DFT results

Within RPBE, an ordered alloy with Cd on 1 of 16 Cu sites in Cu (space group Fm-3m) (neutral Cu15Cd cell of symmetry Im-3m) is found to have an average lattice constant a (per host unit cell) of 3.729 Å.